compound  symmetry  method  average distance from the Li site to its first coordination shell [Å]
Ba2 Li4 S5 Se1 Sn2 Te2  Cm  DFT-PBEsol  2.765